* InGaZnO4 (amorphous, quench rate = 270 K/ps), O atom (bonded to 1 In and 2 Ga; 3.78 Å from the defect) at an O vacancy (charge 0; the missing O was bonded to 1 In and 2 Zn; nearest metals Zn at 1.4 Å, In at 1.7 Å, Zn at 1.8 Å, In at 3.2 Å and Zn at 3.5 Å): DFT (r2SCAN) (remark: such values missed their lab check; a learned potential made the glass; the structure isn't a minimum in HSE06; the sign means little, as η is near 1) NQCC C_Q for ¹⁷O 3.19 MHz, quadrupolar asymmetry parameter ηQ 0.90